Simulation summary

MgO [Fm-3m], N on O's site next to N on O's site, charge -1, spin 1/2, about D2h symmetry, nucleus: Mg with 2 N at 2.09 to 2.10 Å and 4 O at 2.11 to 2.16 Å, 2.09 Å from the atom with the most spin, mean of 2 alike by PBEsol on HSE06 geometries → magnesium-25 quadrupole coupling constant eQV_zz/h 6.74 MHz, Voronoi atomic spin population ρ 0.006 electrons